| Crystal | Symmetry | System | Method | Result |
|---|---|---|---|---|
| In3AuSn | Cm | uniaxial [010] strain of -3% | DFT (PBE) | largest In–ligand distance in the first coordination shell 3.216 angstrom; average transverse strain 1.298 % |
| NaAgCl2 | P4/mmm | - | DFT (PBEsol) | formation energy -1.13 eV atom⁻¹ |
| B2 RuTi | Pm-3m | - | DFT (PBE) | electronic DOS in a window of about ±0.2 eV centered on the Fermi energy 0.272 states/eV per atom; ⟨v_F⟩ 6.324 10⁵ m/s; G_VRH 108.1 GPa; E_Hill 277.8 GPa; elastic stiffness coefficient c11 414.1 GPa; elastic stiffness coefficient c12 114.9 GPa |
| Ir2NiAg2Cu7 | Pmm2 | - | DFT-LDA | electronic DOS in a window of about ±0.4 eV centered on the Fermi energy 0.662 states/eV per atom |